Compound & Space group & Functional & Remark & TaW$_{2}$Al–NbW$_{2}$Al mixing energy (Fm-3m endmembers as reference) [meV atom⁻¹] \\
\hline
Ta$_{2}$NbW$_{6}$Al$_{3}$ & Immm & DFT-PBEsol & doubtful: the cell and its end members may not have kept one structure & -1.100 \\